First-principles data

1. Ba2 Bi1 O6 Ta1 in C2/m: r²SCAN, an upper bound stabilisation energy of the polar phase relative to the non-polar reference 0.0 meV/atom, energy barrier for polarization reversal 0.0 meV/atom